Simulation summary

formula; system; method; remark; result
bare Si(001)-2×1 surface; "reaction GeH3Cl(g) → GeH3* + Cl* (dissociative adsorption; the two halves go to facing atoms of two dimer rows) at whichever two nearby dimer atoms give the lowest path (bare Si and bare Si), lateral cell area of 2.36 nm²"; r²SCAN+rVV10; the saddle may be that of another motion; "ΔZPE‡ (transition state minus adsorbed state) 0.00 eV; ΔE_ZPE of the TS with respect to the separated reactants 0.02 eV"
Si0.5Ge0.5(100)-(2×1), with one H on each dimer atom; "etch step (*Si)2SiF2 + HF(g) + H2O(g) → (*Si)SiF3 + *SiH + H2O(g) (HF breaking the Si-Si back bond, with H2O as the proton's relay; once the site has reacted with 1 HF), at the Si that starts bonded to F at 1.60, F at 1.61, Si at 2.34 and Si at 2.35 Å, whose 2.35 Å bond breaks, 1.22 nm² cell"; r²SCAN+rVV10; one random arrangement of the alloy; "ΔZPE‡ (relative to the adsorbed state) -0.04 eV; ΔE_ZPE of the transition state vs. separated reactants 0.12 eV; ZPE correction to the coadsorption energy of both molecules before reaction 0.16 eV; zero-point vibrational energy (ZPVE) correction to the reaction energy, with reactants and products at infinite separation 0.03 eV"
Ge(111), with one H on each top Ge atom; etch step (*Ge)3GeH + HCl(g) → (*Ge)3GeCl + H2(g) (HCl replacing H), 1.25 nm² cell; r²SCAN+rVV10; -; "ΔZPE‡ (relative to the adsorbed state) -0.04 eV; ΔE_ZPE of the transition state vs. separated reactants -0.02 eV; ZPE correction to the reactant adsorption energy 0.02 eV; zero-point vibrational energy (ZPVE) correction to the reaction energy, with reactants and products at infinite separation -0.08 eV"
fluorinated m-HfO₂(1̄11) with 18.3 F/nm²; ligand transfer F* + Zn(C2H5)2 → C2H5* + ZnF(C2H5), which hands C2H5 to a top Hf atom (originally bonded to 5 F and 3 O), A = 1.31 nm² per surface cell; r²SCAN+rVV10; "the starting site has a lower form; the surface is metastable, as it has a lower form"; "zero-point energy correction to the activation barrier, relative to the adsorbed state 0.01 eV; ZPVE correction to the saddle-point energy relative to isolated reactants 0.03 eV; zero-point correction to the adsorption energy before reaction 0.02 eV; ZPE(separated products) − ZPE(separated reactants) 0.01 eV"
α-cristobalite SiO2(101) with 4.9 single silanols per nm²; "reaction O-Si(SiCl3)Cl2* + H2O → O-Si(SiCl3)Cl(OH)* + HCl (co-reactant's ligand exchange; following O-H* + Si2Cl6 → O-Si(SiCl3)Cl2* + HCl; the grafted Si is bonded to one O of the surface; SiCl3 = trichlorosilyl), 1.63 nm² cell"; r²SCAN+rVV10; -; "ΔZPE‡ (transition state minus adsorbed state) 0.01 eV; ΔE_ZPE of the TS with respect to the separated reactants 0.10 eV; zero-point energy correction to the adsorption energy before reaction 0.10 eV; ZPE contribution to the overall reaction energy, with reactants and products both at infinite separation -0.03 eV"
anatase TiO₂(001) surface hydroxylated with 4.7 singly coordinated (terminal) OH per nm²; "reaction O-TiCl3* + H2O → O-TiCl2(OH)* + HCl (co-reactant's ligand exchange; following O-H* + TiCl4 → O-TiCl3* + HCl; the grafted Ti is bonded to one O and one OH of the surface), lateral cell area of 1.28 nm²"; r²SCAN+rVV10; -; "ΔZPE‡ (transition state minus adsorbed state) -0.03 eV; ΔE_ZPE of the TS with respect to the separated reactants 0.07 eV; zero-point energy correction to the adsorption energy before reaction 0.10 eV"
adsorbate-free AlAs(110); reaction Ga (adatom) + Al (top layer) → Ga (top layer) + Al (adatom) (an adatom's exchange into the top layer), lateral cell area of 1.36 nm²; r²SCAN+rVV10; -; "zero-point correction to the activation barrier -0.01 eV; ZPE contribution to the reaction energy ΔE 0.00 eV"
bare wurtzite ZnO(10-10); ligand transfer O* + NbCl5 → O-NbCl4* + Cl*, which hands Cl to a top Zn atom (originally bonded to 3 O), 1.34 nm² cell; r²SCAN+rVV10; -; "zero-point energy correction to the activation barrier, relative to the adsorbed state -0.01 eV; ZPVE correction to the saddle-point energy relative to isolated reactants 0.02 eV; zero-point correction to the adsorption energy before reaction 0.03 eV; difference in zero-point vibrational energy between the product and the separated reactants 0.02 eV"
(100) surface of β-ZrF₄; ligand transfer F* + TiCl4 → Cl* + TiFCl3, which hands Cl to a top Zr atom (originally bonded to 6 F), A = 1.54 nm² per surface cell; r²SCAN+rVV10; the saddle may be that of another motion; "zero-point energy correction to the activation barrier, relative to the adsorbed state -0.01 eV; ZPVE correction to the saddle-point energy relative to isolated reactants 0.03 eV"
bare Mo(110); "reaction MoCl3* → MoCl2* + Cl* (further dissociation; following MoCl5 → MoCl4* + Cl* and then MoCl4* → MoCl3* + Cl*; the grafted Mo is bonded to three Mo of the surface), 1.12 nm² cell"; r²SCAN+rVV10; -; "zero-point correction to the activation barrier -0.02 eV; ZPE contribution to the reaction energy ΔE 0.00 eV"
α-AlF3(01-12) at its sixfold site; ligand transfer F* + Si(CH3)4 → CH3* + SiF(CH3)3, which hands CH3 to a top Al atom (originally bonded to 6 F), 1.92 nm² cell; r²SCAN+rVV10; -; "zero-point energy correction to the activation barrier, relative to the adsorbed state -0.01 eV; ZPVE correction to the saddle-point energy relative to isolated reactants -0.01 eV; zero-point correction to the adsorption energy before reaction 0 eV"
β-Si₃N₄(0001) surface with 6.0 NH₂/nm² and 6.0 NH/nm²; reaction N-H* + SiH2(NEt2)2 → N-SiH2(NEt2)* + HNEt2 (first ligand exchange), lateral cell area of 1.50 nm²; r²SCAN+rVV10; -; "ΔZPE‡ (transition state minus adsorbed state) -0.05 eV; ΔE_ZPE of the TS with respect to the separated reactants -0.05 eV; zero-point energy correction to the adsorption energy before reaction 0.01 eV; ZPE contribution to the overall reaction energy, with reactants and products both at infinite separation 0.01 eV"
otherwise H-covered GaN(0001); reaction C2H5* + H* → C2H6(g) (recombinative desorption) at two neighbouring top atoms (Ga-C2H5 and Ga-H), H on three top atoms in four, 1.05 nm² cell; r²SCAN+rVV10; -; "zero-point correction to the activation barrier -0.08 eV; zero-point correction to ΔE_rxn, to the separated products 0.03 eV"
AlN(101̄0) clean surface; reaction Hf(NMe2)4 → Hf(NMe2)3* + NMe2* (dissociative adsorption), lateral cell area of 0.93 nm²; r²SCAN+rVV10; "crowded by its periodic images; the saddle covers only a later part of the step"; "ZPE correction to the activation barrier, measured from the start of the path -0.03 eV; ΔE_ZPE of the TS with respect to the separated reactants 0.00 eV"
bare Cu(111) facet; "reaction Cl* + SiMe3* → SiMe3Cl (ligand's removal by a reducing agent's fragment; following SiMe3Cl → SiMe3* + Cl*; the grafted Si is bonded to three Cu of the surface), lateral cell area of 0.88 nm²"; r²SCAN+rVV10; -; "zero-point correction to the activation barrier 0.00 eV; zero-point correction to ΔE_rxn, to the separated products 0.01 eV"
fluorinated In₂O₃(111) surface of the bixbyite phase at a F coverage of 3.4 nm⁻²; ligand transfer F* + Sn(acac)2 → acac* + SnF(acac), which hands acac to a top In atom (originally bonded to 3 O and 3 F), A = 1.78 nm² per surface cell; r²SCAN+rVV10; -; "zero-point energy correction to the activation barrier, relative to the adsorbed state -0.02 eV; ZPVE correction to the saddle-point energy relative to isolated reactants -0.01 eV; zero-point correction to the adsorption energy before reaction 0.01 eV"